Simulation summary

1. strontium magnesium cobalt silicide (SrMgCo₂Si₂) (No. 164): r2SCAN+rVV10 heat of formation -0.35 eV atom⁻¹
2. lithium magnesium zinc hydride (Li₂MgZnH₆) (No. 146), at 12 GPa: evGW0@r2SCAN calculated bandgap energy 5.26 eV
3. kesterite CZTS: B1WC calculated smallest valence-to-conduction band gap at the same k-point 1.214 eV
4. hafnium nickel silicide (HfNi₂Si₂) (No. 139), at 10 GPa: PBEsol DOS within ~0.2 eV of EF 0.527 states/eV per atom
5. Ba2SrCa3Mg6 (C2/m): SevenNet-0 (machine-learned potential) heat of formation -0.05 eV atom⁻¹
6. Ba₂Lu₂AgAuSe₂Te₄ (No. 38): PBEsol ρ 7.828 g/cm^3, average nearest-neighbour interatomic distance 2.806 Å, lattice parameter along the a axis 10.75 Å, unit cell dimension b 4.336 Å, lattice constant c 14.55 Å, Lu-site bond length averaged over the 10 nearest neighbours 3.184 Å
7. Ag₂PbGeS₂Se₂ (No. 5): WC calculated bandgap energy 0.62 eV
8. chalcopyrite-type CuPN₂: GLLB-SC effective mass of electrons 0.39 mₑ
9. TaMnIrAl (F-43m): optPBE-vdW volume per atom 14.4 Å³/atom
10. Sc-La-Ni compound ScLaNi₄ (No. 216): HSE06 DOS within ~0.2 eV of EF 0.208 states/eV per atom
11. Mg2Zn3CdSe6 (P1): r2SCAN effective mass of electrons 0.16 mₑ
12. gold aluminum iodide (AuAlI₄) (No. 82): LDA (remark: without LO-TO splitting) highest-frequency Γ mode without LO–TO splitting 330 1/cm
13. SnSi3 (P3m1), -2% uniaxial strain along [0001]: evGW@r2SCAN calculated smallest valence-to-conduction band gap at the same k-point 0.718 eV
14. BaZnO2 (R-3m), at 2 GPa: PBEsol lowest zone-center optical phonon frequency (negative if imaginary) 105.1 1/cm, lattice thermal conductivity (κxx + κyy + κzz)/3 at 300 K 7.352 W/(m·K), phonon thermal conductivity perpendicular to the c-axis at 300 K 6.400 W/(m·K), lattice contribution to the c-axis thermal conductivity at 300 K 9.258 W/(m·K), average lattice thermal conductivity of the isotopically pure crystal at 300 K 7.412 W/(m·K)
15. cesium silver gallium chloride (Cs₂AgGaCl₆) (No. 225): evGW0@r2SCAN calculated bandgap energy 3.25 eV
16. Hf-Cr-In compound Hf₂CrIn (No. 123), +0.8% uniaxial strain along [100]: PET-OMat-S (machine-learned potential) (remark: without LO-TO splitting) highest-frequency Γ mode without LO–TO splitting 196 1/cm